Computed values

tetragonal CuAgCo$_2$ [I4/mmm, No. 139], (100) face, 7.1 Å thick film; vdW-DF; WF: 4.18 eV
cubic Ni$_2$As [Fm-3m, No. 225], (111) face, 6.2 Å thick film; DFT (r2SCAN); WF: 4.59 eV
Fe7Ni3 [C2/m], (100) surface, 12.6 Å film; hybrid DFT (HSE06); WF: 4.23 eV
IrRu$_2$O$_6$, (0001)-oriented film, thickness ≈ 8 Å, indexed as {111} in the underlying cubic cell; DFT (r2SCAN); WF: 5.58 eV
SrMgPd, (100) film, about 8 Å thick, with Au for the outermost Pd; DFT (r2SCAN); WF: 3.61 eV
orthorhombic MoTaS$_3$Se [Pmc2$_1$, No. 26], 2D slab, N = 2 layers; r2SCAN+D3(BJ) (remark: doubtful); WF: 6.09 eV
WRhPt [Imm2], (100) surface, 5.5 Å film; hybrid DFT (HSE06); WF: 4.62 eV
rhombohedral MoTaN [R3m, No. 160], (11-20) face, 7.4 Å thick film; DFT (r2SCAN); WF: 3.84 eV
IrAg2Zn8 [Immm], (001) surface, 17.0 Å film; MVS; WF: 4.00 eV
rhombohedral Au$_2$MgCa [R-3m, No. 166], (11-20) face, 4.7 Å thick film; HSEsol; WF: 3.04 eV
La2Ni2Ga [C2/c], (100) surface, 13.6 Å film; HSE12; WF: 2.28 eV
hexagonal AlAg$_3$ [P-6m2, No. 187], (11-20) face, 5.8 Å thick film; DFT (r2SCAN); WF: 4.09 eV
tetragonal SnTi$_2$ [I4/mmm, No. 139], (001) face, 13.5 Å thick film; vdW-DF2; WF: 2.84 eV
tetragonal CuPt$_2$Co [P4/mmm, No. 123], (110) face, 5.7 Å thick film; DFT-PBEsol; WF: 5.30 eV
IrCuS$_2$, (11-20)-oriented film, ~14 Å thick, indexed on the ordered crystal's axes, outermost Ir replaced by Ti; DFT-PBEsol; WF: 4.48 eV
rhombohedral Co$_3$Nb [R-3m, No. 166], (0001) face, 8.2 Å thick film; DFT-PBEsol; WF: 4.93 eV
monoclinic TiZrN [C2/m, No. 12], (001) face, 9.9 Å thick film; hybrid DFT (HSE06); WF: 3.83 eV
tetragonal IrBa$_2$O$_4$ [I4/mmm, No. 139], (100) face, 10.0 Å thick film; DFT-PBEsol; WF: 3.27 eV
Ru3CuAl2 [P-3m1], (10-10) surface, 7.3 Å film; BEEF-vdW; WF: 4.88 eV
rhombohedral Pd$_3$Mo [R-3m, No. 166], (11-20) face, 6.9 Å thick film; vdW-DF-cx; WF: 4.43 eV
YAuSi [Pnma], (001) surface, 15.4 Å film; mBEEF; WF: 3.17 eV
trigonal Zr$_2$O [P-3m1, No. 164], (11-20) face, 6.5 Å thick film; MS-PBEl; WF: 2.75 eV
rhombohedral Al$_4$CuTi$_2$ [R3m, No. 160], (11-20) face, 5.6 Å thick film; HSE12; WF: 3.86 eV
rhombohedral InPt$_2$Ba [R-3m, No. 166], (11-20) face, 6.9 Å thick film; DFT-PBEsol (remark: doubtful); WF: 3.71 eV
RhIrW, (010)-oriented film, ~9 Å thick, indexed on the ordered crystal's axes, outermost Ir replaced by Ru; DFT-PBEsol; WF: 5.06 eV
tetragonal IrW [P4/mmm, No. 123], (110) face, 5.8 Å thick film; DFT (r2SCAN); WF: 4.80 eV
orthorhombic Zn$_3$ScMg [Cmcm, No. 63], (001) face, 6.5 Å thick film; r2SCAN+rVV10; WF: 4.29 eV
VCoPtPd [I-4m2], (100) surface, 9.3 Å film; DFT-PBEsol (remark: doubtful); WF: 4.79 eV
tetragonal Sn$_2$Ag$_2$La [I4/mmm, No. 139], (100) face, 4.5 Å thick film; r2SCAN+SOC; WF: 4.07 eV
Hf2TaS4Se2 [C2/m], sheet, 1 layer; r2SCAN+SOC; WF: 5.19 eV
rhombohedral NiCo$_2$Nb [R-3m, No. 166], (0001) face, 6.2 Å thick film; DFT-PBEsol; WF: 4.93 eV
triclinic Ag$_2$Au$_4$Pd$_5$ [P-1, No. 2], (100) face, 4.8 Å thick film; DFT-PBEsol; WF: 5.31 eV